Simulation summary

With AM05, we obtain for rhombohedral Ti4WV3C4 [R3m] (remark: doubtful: it includes the strain energy of another functional's geometry) a ΔEf of -0.48 eV atom⁻¹.

With TM, we obtain for rhombohedral SrY2Al9 [R-3m] a ΔEf of -0.34 eV atom⁻¹.